Computed values

| crystal | case | theory | remark | quadrupole coupling C_Q of ⁷¹Ga [MHz] | field-gradient asymmetry η |
|---|---|---|---|---|---|
| amorphous InGaZnO₄ cooled from the melt at 3 K/ps | Ga atom (bonded to 4 O; 3.51 Å from the defect) at an O vacancy holding two H (charge +2; as one H on metal and a hydroxyl; the missing O was bonded to 1 In, 1 Ga and 2 Zn; nearest metals Ga at 1.9 Å, Zn at 2.1 Å, Zn at 2.5 Å, In at 2.6 Å and Ga at 3.5 Å) | DFT-r2SCAN | such values missed their lab check; a learned potential made the glass; includes a lasting rearrangement of the glass | 8.9 | 0.48 |